Simulation summary

| Crystal | Space group | Case | Method | net magnetic moment μ [μB per atom] |
|---|---|---|---|---|
| Pr₂Zr₂O₅S₂ | I4/mmm, no. 139 | (001) plane strained biaxially by +3% | MS-PBEl | 0.36 |